Computed values

Q: What does r²SCAN give for HoTi3Sn [P4/nmm, #129] (remark: 4f moments left out; the magnetic order is undecided)?
A: The largest site-resolved magnetic moment is 0.26 Bohr magnetons, the spontaneous magnetization is 0.10 T, the magnitude of the spin polarisation P at the Fermi energy is 0.00 % and the lowest energy among non-FM spin configurations, referenced to FM is 1 meV per magnetic atom.